compound  symmetry  theory  magnetization M [μB/atom]
orthorhombic La1 Na1 Sn1  Pnma  DFT-r2SCAN  0.0
triclinic B4 F2 O5  P1  r2SCAN+rVV10  0.0
tetragonal As1 Fe5 S4  P4/n  r2SCAN+rVV10  0.0
tetragonal Al1 In1 Te4 Tl2  I4̄2m  r2SCAN+rVV10  0.0